DFT results

At the RPBE on rescaled rev-vdW-DF2 geometries level, Si/Ti-terminated C54-TiSi2(131) with one Ti atom at 4.6 Å depth replaced by Ge (axes a < b < c) (remark: the same calculation in rev-vdW-DF2 missed its lab check on pure metals) shows a substitution energy of Ge for Ti relative to bulk Ge and bulk Ti of 3.85 eV.

At the RPBE on rescaled rev-vdW-DF2 geometries level, Ir in place of one Si atom 4.4 Å below the Si-terminated tetragonal MoSi2(112) surface (remark: the same calculation in rev-vdW-DF2 missed its lab check on pure metals) shows a substitution energy of Ir for Si relative to bulk Ir and bulk Si of 2.56 eV.